{"compound": "CrVO₃", "space_group": "P1, triclinic", "method": "r2SCAN+U", "computed band-gap energy [eV]": 1.10}
{"compound": "SrCaPb", "space_group": "Pnma", "method": "r2SCAN with spin–orbit coupling", "energy separation of the spin-split valence bands [meV]": 0.00, "spin-splitting parameter α of the valence band [eV Å]": 0.00, "spin splitting ΔCB [meV]": 0.00, "SOC-induced spin-splitting parameter α (conduction band) [eV Å]": 0.00}
{"compound": "SrMg2Sn2", "space_group": "P4/nmm", "method": "DFT (r2SCAN)", "NN Mg–Sn separation [Å]": 2.76, "smallest tin–tin separation d_min [Å]": 2.86, "NN Sr–Mg separation [Å]": 3.62, "NN Sr–Sn separation [Å]": 3.65}
{"compound": "Bi₂In₂Se₅", "space_group": "P3̄m1, trigonal", "method": "r2SCAN+rVV10", "unscreened plasma frequency [eV]": 1.54, "rms band velocity at the Fermi level [×10⁵ m/s]": 3.89, "ρλ [×10⁻¹⁶ Ω m²]": 84.9, "minimum unscreened plasma frequency [eV]": 1.01, "largest principal plasma frequency [eV]": 1.75, "resistivity × MFP along the best axis [×10⁻¹⁶ Ω m²]": 67.7}
{"compound": "Y₂AgSb₄", "space_group": "P4̄m2, tetragonal", "method": "r2SCAN+rVV10", "DOS at EF with SOC [per eV per atom]": 0.40}
{"compound": "CrFe₁₄Ir", "space_group": "Cmmm, orthorhombic", "method": "DFT (r2SCAN)", "smallest iron–iron separation d_min [Å]": 2.44, "NN Cr–Fe separation [Å]": 2.51, "NN Fe–Ir separation [Å]": 2.51}
{"compound": "Ba3MgAu3", "space_group": "C2/m", "method": "DFT (r2SCAN)", "Ba 5d partial density of states at the Fermi level per eV per Ba atom": 0.92, "Au 5d partial density of states at the Fermi level per eV per Au atom": 0.040}
{"compound": "Ni₂PtSn₆", "space_group": "P3̄1m, trigonal", "method": "DFT (r2SCAN)", "resistivity–mean free path product along the worst axis [×10⁻¹⁶ Ω m²]": 16.3}
{"compound": "RbAgBiCl6", "space_group": "C2", "method": "r2SCAN+rVV10 shifted to the HSE06 gap", "long-wavelength refractive index": 1.91, "ion-clamped dielectric constant": 3.65, "n at 589 nm": 1.98, "double refraction at long wavelengths": 0.175, "birefringence at 589 nm": 0.455, "energy at which direct absorption first reaches 1 per micrometre [eV]": 1.64}
{"compound": "Sr₄YSe₅", "space_group": "I4/m, tetragonal", "method": "r2SCAN+rVV10", "mean Bader charge on strontium atoms [e]": 1.45, "mean Bader charge on yttrium atoms [e]": 1.86, "mean Bader charge on selenium atoms [e]": -1.53}
{"compound": "Y3Sc7Rh4", "space_group": "C2/m", "method": "DFT (r2SCAN)", "mean atoms-in-molecules (AIM) basin volume for Y [Å3]": 18.4, "mean atoms-in-molecules (AIM) basin volume for Sc [Å3]": 16.3, "mean atoms-in-molecules (AIM) basin volume for Rh [Å3]": 35.8}
{"compound": "ZnF₂ (zinc difluoride)", "space_group": "P4₂/nmc, tetragonal", "method": "r2SCAN shifted to the HSE06 gap", "long-wavelength refractive index": 1.53, "ion-clamped dielectric constant": 2.33, "n at 589 nm": 1.54, "double refraction at long wavelengths": 0.019, "birefringence at 589 nm": 0.019, "Abbe number Vd": 80, "measured": "ZnF2 (rutile, P42/mnm): refractive index = 1.497 (single crystal)"}
{"compound": "SrIr", "space_group": "R-3m", "method": "r2SCAN+rVV10", "Sr 4d partial density of states at the Fermi level per eV per Sr atom": 0.43, "Ir 5d partial density of states at the Fermi level per eV per Ir atom": 0.78}
{"compound": "Y₃Co₄Al₄", "space_group": "I4̄3m, cubic", "method": "DFT (r2SCAN)", "largest sphere-integrated spin magnetic moment [μ_B]": 0.91}
{"compound": "CsAgScCl₆", "space_group": "C2, monoclinic", "method": "hybrid DFT (HSE06)", "computed smallest valence-to-conduction band separation at the same k-point [eV]": 1.87}
{"compound": "Ba₁₂Pt₅P", "space_group": "C2/m, monoclinic", "method": "r2SCAN+rVV10", "resistivity–mean free path product along the worst axis [×10⁻¹⁶ Ω m²]": 73.0}
{"compound": "SrTiPd₂", "space_group": "P4/mmm, tetragonal", "method": "DFT (r2SCAN)", "number of 3d electrons per titanium atom in filled states": 2.8, "occupied Ti 3d band centre relative to EF [eV]": -2.14, "number of 4d electrons per palladium atom in filled states": 9.4, "occupied Pd 4d band centre relative to EF [eV]": -3.38}
{"compound": "KNaPdF6", "space_group": "P312", "method": "hybrid DFT (HSE06)", "computed smallest valence-to-conduction band separation at the same k-point [eV]": 4.67, "computed fundamental gap including spin–orbit effects [eV]": 4.62}
{"compound": "Y₂Au₄Al", "space_group": "R3̄m, rhombohedral", "method": "DFT (r2SCAN)", "density of states at the Fermi level [per eV per atom]": 0.44}
{"compound": "Ta₅Nb₄Rh₂", "space_group": "C2/m, monoclinic", "method": "DFT (r2SCAN)", "Ta 5d partial density of states at the Fermi level per eV per Ta atom": 0.50, "Nb 4d partial density of states at the Fermi level per eV per Nb atom": 0.53, "Rh 4d partial density of states at the Fermi level per eV per Rh atom": 0.33}
{"compound": "patrónite (vanadium tetrasulphide)", "method": "r2SCAN+rVV10 shifted to the HSE06 gap", "refractive index n along [010] at λ = 589 nm": 2.56, "index of refraction at 589 nm for light polarized 12° from the c-axis": 2.65, "refractive index n at 33° from [100] (λ = 589 nm)": 2.93}
{"compound": "Y₂Te₅", "space_group": "Cmcm, orthorhombic", "method": "r2SCAN+rVV10", "smallest tellurium–tellurium separation d_min [Å]": 3.08, "NN Y–Te separation [Å]": 3.13}
{"compound": "Mg₄MnN₄", "space_group": "P1̄, triclinic", "method": "DFT (r2SCAN)", "first-order pressure coefficient of the electronic gap [meV/GPa]": 3.4, "computed dE_g/d ln V [eV]": -0.45, "computed direct band gap deformation potential ∂Eg,dir/∂ln V [eV]": 0.15, "d ln M/d ln V": 0.39, "bulk modulus [GPa]": 132}
{"compound": "SrAg(SeO3)2", "space_group": "C2/c", "method": "DFT (r2SCAN)", "principal EFG component Vzz at the Ag site [×10²¹ V/m²]": 4.85, "electric field gradient asymmetry η at the silver nucleus": 0.62, "principal EFG component Vzz at the Sr site [×10²¹ V/m²]": -2.39, "electric field gradient asymmetry η at the strontium nucleus": 0.09, "absolute value of the nuclear quadrupole coupling constant of strontium [MHz]": 17.6, "highest nuclear quadrupole resonance frequency of strontium [MHz]": 2.93}